{"compound": "bare W(110)", "system": "surface W atom (bonded to 2 H and 10 W; level with the adsorbate-free surface's top heavy atom) beside reacted PH3 (split into HP (on W) and 2 × H (on W)), coverage 0.88 per nm²", "method": "PBEsol ΔSCF on r²SCAN+rVV10 geometries", "remark": "its lab check passed, but had no case like this; other products may be lower", "W 4f7/2 binding energy (referenced to the Fermi level, calibrated to one measured line) [eV]": 31.28, "ΔBE(W 4f7/2) vs. the substrate peak [eV]": -0.11}